With binary-encounter-Bethe (BEB) theory on G0W0 levels//ωB97X-D3(BJ), we obtain for gaseous [InH3]2 (name: indium trihydride dimer) (remark: not checked against measurements) an incident electron energy at maximum ionization cross section of 72 eV. With rev-vdW-DF2, we obtain for the reaction CH4* → CH3* + H* on Al/Cu-terminated θ-CuAl2(101) a C–H distance in the transition state, breaking bond of 1.61 Å, a modulus of the imaginary harmonic frequency of the transition structure on a rigid slab of 1061 cm^-1, a transition-state net Bader charge of the adsorbate of -0.54 e and a ZPE correction to Ea,fwd of -0.17 eV. With r2SCAN meta-GGA, we obtain for a Ga atom (bonded to 4 O; 3.59 Å from the defect) at an O vacancy with one H 2.5 Å away (charge -1; as H on metal; the missing O was bonded to 3 In; the metals nearest to the vacant site are In at 1.6 Å, In at 1.9 Å, In at 2.2 Å, Ga at 3.2 Å and In at 3.5 Å) in indium gallium oxide (amorphous, 1 In per 1 Ga) (remark: not checked against measurements; a learned potential made the glass; metals trap two of the electrons, and in HSE06 such forms are almost never as stable as charge +1; without the cell's charged background, about 0.2 eV higher per unit of positive charge; with the core hole its sign may differ) an initial-state Ga 1s binding energy relative to the average for gallium in the defect-free film of 0.05 eV and a defect-induced initial-state shift in the Ga 1s binding energy of the same atom of 0.04 eV. With r2SCAN+rVV10, we obtain for initially bare α-Al2O3(1-102), after replacing 8.2 O per nm² by S (periodic surface cell, 1.22 nm² in area) (remark: a rebuilt layer, which a real surface needn't reach; from a provisional projection) a baseline mean ICOHP per surviving Al–O back bond, prior to modification, surface Al that goes on to bond 1 added S of -4.49 eV and a bond-averaged ICOHP for intact back bonds from surface Al with 1 added S to neighboring O, after modification of -5.18 eV. With DD-PBE0 on HSE06 geometries, we obtain for Sc on Hf's site next to Ta on Hf's site in monoclinic HfO2 (space group P21/c) (charge -1, spin 1/2, about C1 symmetry, nucleus: Ta with 7 O at 2.01 to 2.24 Å, part of the defect and with the most spin) (remark: transition-metal guests' couplings missed their lab check; much of the isotropic part may be the PAW potential's error; the PAW potential made test molecules' isotropic parts too large; the orbital term is left out, and may be large; the isotropic part lacks core polarization) an A_iso(¹⁸¹Ta) of -537 MHz. Calculations on an O atom (neighbours Ga at 1.86 Å (which has 4 O), Ga at 1.95 Å (5 O), In at 2.16 Å (4 O); 3.64 Å from the defect) at interstitial H (charge -1; as H on metal; nearest metals In at 1.7 Å, Zn at 2.7 Å, Zn at 2.9 Å, Ga at 3.3 Å and Ga at 3.8 Å) in amorphous In-Ga-Zn oxide (In:Ga:Zn = 2:3:1) with r2SCAN ΔSCF (remark: not checked against measurements; a learned potential made the glass; usually not the lowest form at this charge; includes a lasting rearrangement of the glass; without the cell's charged background, about 0.2 eV higher per unit of positive charge) yield an O 1s core-level binding energy shift relative to the O average in the defect-free film of 0.33 eV. With BEEF-vdW on rev-vdW-DF2 geometries, we obtain for an ordered monolayer of the alcohol C4H10O (R-OH → RO* + H*, R = butyl, H* on a surface anion) on bare hexagonal La2O3(0001) (remark: this kind of calculation missed its lab check; at one density or more, includes a rearrangement of the surface) an optimal packing density among 2.99, 3.74 and 4.99 (lowest energy per molecule) of 3.74 molecules/nm². With HSE06 hybrid DFT, we obtain for CH_Se substitutional complex in monolayer 1T-HfSe₂ without substrate (remark: depends on the cell's size; not checked against measurements) a formation energy when neutral (from graphite, H2 gas and solid Se) of 3.23 eV. With r2SCAN meta-GGA, we obtain for a Ga atom (bonded to 4 O; 3.45 Å from the defect) at interstitial H (charge -1; as a hydroxyl; nearest metals Ga at 2.4 Å, Ga at 2.4 Å, Ga at 2.6 Å, Ga at 2.6 Å and Ga at 2.6 Å) in Ga₂O₃ in the amorphous phase (remark: not checked against measurements; a learned potential made the glass; metals trap two of the electrons; includes a lasting rearrangement of the glass; without the cell's charged background, about 0.2 eV higher per unit of positive charge; with the core hole its sign may differ) an initial-state Ga 1s binding energy relative to the average for gallium in the defect-free film of 0.21 eV and a defect-induced initial-state shift in the Ga 1s binding energy of the same atom of -0.17 eV. Calculations on wurtzite-type AlN with calcium substituted on 16.7% and silicon on 16.7% of the cation sites (biaxially strained (0%) (0001) film, single Al₃₂Ca₈Si₈N₄₈ SQS, coherent polarization reversal through the layered hexagonal phase) with r2SCAN meta-GGA (remark: the same calculation in r2SCAN+rVV10 missed its lab check; real films switch at far lower fields) yield an intrinsic coercive field for forward switching, from the steepest slope of the energy path of 42.3 MV/cm and an intrinsic coercive field for backward switching, from the steepest slope of the energy path of 44.0 MV/cm. With r2SCAN meta-GGA, we obtain for a B(Al)-Ca(Al) pair in 2H-AlN (charge +1, C1 symmetry, atom: the defect's B, with 3 N as neighbours) an Einstein frequency along the stiffest axis (all other atoms fixed) of 938 cm^-1, a single-atom vibrational frequency along the axis of intermediate stiffness with all other atoms frozen of 793 cm^-1 and a ν̃_E (softest axis, all other atoms fixed) of 649 cm^-1. With r2SCAN meta-GGA, we obtain for gold impurity atoms dissolved in hexagonal MoC (space group P-6m2, No. 187) (Δμi ≤ 0 and vacancy E_f ≥ 0 as the only bounds on the rich limits, no limits from other compounds) (remark: this method missed its lab check) a Q (V_Mo mechanism, equilibrium, Mo-rich, from the most stable site) of 8.48 eV and an activation energy for Mo-vacancy-mediated diffusion at equilibrium under C-rich conditions, referenced to the most stable site of 8.05 eV. With HISS, we obtain for interstitial H near the interface of SiO2 on Ge(001) (0.4 Å into the amorphous SiO2 from interface 2, bonded to 1 O at charge +1, bonded to 1 O at charge -1, Fermi level at the VBM of Ge, against H2 molecules) (remark: one site in one model; the H stays a proton, with its electrons on the stack's own atoms; not checked against measurements) a ΔHf (q = 0) of 0.96 eV. Calculations on a Ga atom (bonded to 4 O; 3.27 Å from the defect) at an O vacancy with one H 2.2 Å away (charge -1; as H on metal; the missing O was bonded to 3 Ga; the metals nearest to the vacant site are Ga at 1.6 Å, Ga at 1.6 Å, Ga at 2.5 Å, Ga at 3.2 Å and Ga at 3.3 Å) in non-crystalline In–Ga–Zn oxide with [In]:[Ga]:[Zn] = 1:3:2 with r2SCAN meta-GGA (remark: such values missed their lab check; a learned potential made the glass; metals trap two of the electrons, and in HSE06 such forms are almost never as stable as charge +1) yield a C_Q (e²qQ/h) of ⁷¹Ga of 22.3 MHz and an EFG asymmetry parameter η of 0.83. Calculations on the point defect Sb(Mg) in orthorhombic ordered Mg₀.₅Zn₀.₅O (space group Pmc2₁, No. 26) (ordered alloy, under the most favorable growth conditions for the defect, Δμ_Sb = 0 eV and Δμ_Mg = -3.47 eV relative to the elemental phases) with r2SCAN with HSE06 band edges (remark: the host itself is unstable; the chemical potentials are unsure; not checked against measurements) yield a formation energy in the +1 charge state with the Fermi level at the valence band maximum of -1.18 eV and a defect formation energy E^f for a mid-gap Fermi level of 0.75 eV. With rev-vdW-DF2//r2SCAN+rVV10, we obtain for the etch step (*O)3SiF + HF(g) + H2O(g) → (*O)2SiF2 + *OH + H2O(g) (HF breaking the Si-O back bond, with H2O as the proton's relay; biaxially strained by +2%) on α-cristobalite SiO₂(101) at a single-silanol coverage of 4.9 groups/nm² (simulation box with 1.70 nm² in-plane area) (remark: r2SCAN+rVV10 missed its lab check on barriers; a higher saddle may lie on the way; a lower path may exist) an activation barrier relative to the adsorbed reactants of 1.16 eV, a saddle-point energy relative to the separated-reactant asymptote of -0.09 eV and a reverse barrier from the adsorbed products of 0.45 eV. With DFT (PBEsol), we obtain for the band of the antisymmetric W-F stretch of F bonded to Mo and W (mixed with the Mo-F stretch of F bonded to Mo and W; one mode per cell) at the reacting site after the step WF4* → WF3* + F* (earlier: WF6 dissociates at its bond to F, then the fragment gives F to the face) on clean Mo(110) (computational cell 1.1 nm² in area) (remark: the product may have lower forms) an average length of the stretching bonds of 1.989 Å. Calculations on a regular O atom (as a self-trapping site) near the interface of amorphous Al2O3 on amorphous InGa3Zn2O8 (0.1 Å into the amorphous InGa3Zn2O8 from interface 1, at a site bonded to 1 Al + 1 Ga, Fermi level at the VBM of amorphous InGa3Zn2O8) with HISS (remark: one site in one model; not checked against measurements) yield a charge-state 0 formation energy measured from the as-built neutral site of 0.00 eV. With r2SCAN meta-GGA, we obtain for Al-doped CdTe (F-43m, 4.5×10²⁰ cm⁻³, 3.12% of Cd sites substituted) (non-SOC calculation, ordered array of charge-neutral dopants, undoped r2SCAN+rVV10 cell parameters) (remark: not checked against measurements; the sampled k-points may miss some valleys) an EF − EC (undoped host with the same number of electrons in jellium) of 1.006 eV. With HISS, we obtain for an Al(Ga)-V(Ga) pair in alpha-GaN (net spin moment: 2 μB for charge -1, 1 μB for charge -2) a ΔQ (-1/-2) of 1.68 amu^½ Å and a ΔR_max between charge states -1 and -2 of 0.10 Å. Calculations on an O atom (bonded to 2 In and 1 Zn; 2.95 Å from the defect) at interstitial H (charge -1; as H on metal; nearest metals Zn at 1.7 Å, In at 1.8 Å, Zn at 2.7 Å, Zn at 2.8 Å and Zn at 3.0 Å) in non-crystalline In–Ga–Zn oxide with [In]:[Ga]:[Zn] = 2:1:3 with LAK on r2SCAN geometries (remark: such values missed their lab check; a learned potential made the glass; usually not the lowest form at this charge; includes a lasting rearrangement of the glass) yield a ¹⁷O quadrupolar coupling constant C_Q of 3.94 MHz. Calculations on the Zn_2 cluster on a 1T-HfS₂ monolayer (unreacted adsorbed state) with DFT (PBEsol) (remark: the same calculation in r2SCAN+rVV10 missed its lab check) yield a total energy difference, heaped or upright configuration minus flat-lying configuration of 0.01 eV. With rev-vdW-DF2, we obtain for the band of the antisymmetric Hf-N stretch of NH2 bonded to Hf (2 modes per cell) at the reacting site before the step N-H* + N-Hf(NH2)3* → (N)2Hf(NH2)2* + NH3 (earlier: HfCl4 binds at N-H and loses Cl as HCl, then NH3 replaces the grafted group's Cl with NH2, releasing HCl (three times)) on β-Si3N4(0001) with 6.0 NH2 and 6.0 NH per nm² (1.5 nm² cell) an average length of the stretching bonds of 2.111 Å. With ωB97M-V/C-PCM//B3LYP-D4, we obtain for the aqueous cleavage of the Nb-N bond of NbO(OH)2-NHNbO(OH)2 (a cluster model of the oxidised surface of a nitride of Nb) by HF (3 further explicit waters, etchant at 1 mol/L, a path on which the metal first binds the new group) (remark: this method missed its lab check; includes the metal's uptake of water; the metal may hold too few waters; forms with a further bridge, which can be much lower, were left out) a G(reactant complex) − G(separated reactants) at 25 °C of -74.3 kJ mol⁻¹, a free energy of the Nb–F bond-forming transition state TS1 relative to the isolated reactants at 25 °C of -77.3 kJ mol⁻¹, a relative free energy ΔG of IM1 at 25 °C (bond still intact, new ligand other than water at the metal centre, separated reactants taken as zero) of -80.3 kJ mol⁻¹, a relative Gibbs energy ΔG of INT2 (bond uncleaved, incoming non-water group bound to the metal, 25 °C, separated reactants as zero) of -132.7 kJ mol⁻¹, a Gibbs free energy of TS3 (Nb-N bond cleavage and H transfer) relative to the separated reactants at 25 °C of -106.3 kJ mol⁻¹ and a relative Gibbs energy of the post-reaction complex (25 °C, separated reactants as zero) of -176.5 kJ mol⁻¹. Calculations on a free-standing (-111) film of 6 cation layers cut from monoclinic (P21/c) ZrO2 (bare, doped with 1 Ta for Zr and 1 N for O per 44 Å² cell, dopants in the outermost cation layer) with LDA on r2SCAN+rVV10 geometries (remark: not checked against measurements) yield a solution energy, taking up monoclinic TaON and giving off monoclinic ZrO₂ of 0.164 eV per Ta and a ΔE_vac(doped) − ΔE_vac(undoped) with ΔE_vac taken as dopant-side face minus far face of -0.17 eV. Calculations on an O atom (bonded to 3 In and 1 Zn; 3.42 Å from the defect) at interstitial H (charge -1; as H on metal; nearest metals Zn at 1.6 Å, Zn at 1.8 Å, Ga at 2.5 Å, Zn at 3.1 Å and In at 3.2 Å) in non-crystalline In–Ga–Zn oxide with [In]:[Ga]:[Zn] = 1:3:6 with r2SCAN meta-GGA (remark: such values missed their lab check; a learned potential made the glass; usually not the lowest form at this charge) yield a ¹⁷O quadrupolar coupling constant C_Q of 3.88 MHz and an EFG asymmetry parameter η of 0.83. With harmonic transition-state theory on optB88-vdW//rev-vdW-DF2, we obtain for the reaction AlH(CH3)2Cl* + TiCl3* → Ti(CH3)Cl3* + AlH(CH3)Cl* on Al-terminated Al3Ti(110) (remark: the same calculation in rev-vdW-DF2 missed its lab check on barriers; a lower path, on which other bonds change too, may exist) a 200 °C forward rate constant per site at unit coverages, log10(k/s⁻¹) of 3.3, a 300 °C forward rate constant per site at unit coverages, log10(k/s⁻¹) of 4.8, a 400 °C forward rate constant per site at unit coverages, log10(k/s⁻¹) of 5.9 and a log10 kb (s⁻¹ per site, unit coverages) at 300 °C of 1.8. With harmonic transition-state theory on optB88-vdW//rev-vdW-DF2, we obtain for SiH₃Cl* scission to SiH₃* + Cl* on Si-terminated NbSi₂ (10-12) precovered by 9.1 Cl nm⁻² (slab area 1.53 × 10⁻¹⁴ cm² per cell) (remark: the same calculation in rev-vdW-DF2 missed its lab check on clean surfaces' barriers; the layer has a lower arrangement that the search missed; the barrier may be too high, as the path starts above the reactants' lowest state; the surface itself rearranges; counts from the reactant's rearranged layer; the top may be too high, as its layer is in a higher form than the reactant's; the search may have missed a lower arrangement of the layer; may include a further rebuilding of the surface) a common logarithm of the reaction probability per surface collision from the gas phase at 300 °C, layer blocking not included of -22.9. Calculations on an O atom (bonded to 4 Zn; 3.00 Å from the defect) at interstitial H (charge -1; as H on metal; nearest metals Zn at 1.6 Å, Ga at 1.7 Å, Ga at 3.1 Å, Zn at 3.2 Å and Zn at 3.4 Å) in gallium zinc oxide (amorphous, 1 Ga per 5 Zn) with LAK on r2SCAN geometries (remark: such values missed their lab check; a learned potential made the glass; usually not the lowest form at this charge; the sign means little, as η is near 1) yield a ¹⁷O quadrupolar coupling constant C_Q of 3.08 MHz. Calculations on the band of the rock of CH3 bonded to C (mixed with the C-C stretch of CH3 bonded to C; the highest in wavenumber of 3 such; one mode per cell) at the reacting site before the step O-SiH2(NHtBu)* + H2O → O-SiH2(OH)* + tBuNH2 (earlier: SiH2(NHtBu)2 binds at O-H and loses NHtBu as tBuNH2) on amorphous InGaZnO₄ with 6.9 OH/nm² (computational cell 1.2 nm² in area) with r2SCAN+rVV10 (remark: one small patch, and a learned potential made the glass) yield a contribution of the assigned motion to the band of 51 %. Calculations on an ordered monolayer of the alcohol C12H26O (R-OH → RO* + ½ H2, R = dodecyl) on clean Al(111) (grafting density 3.63 molecules/nm², 1 per simulation cell) with BEEF-vdW on rev-vdW-DF2 geometries (remark: not checked against measurements; a thicker slab binds a little more weakly) yield an energy change per molecule on reaction of the gas with the uncoated surface (negative if energy is released) of -1.74 eV. Calculations on gaseous W(SiH2ClNC(CH3)3)((CH3)3CN)(N(CH3)2)2Cl with ωB97X-D3(BJ) yield a dipole moment of 3.98 D.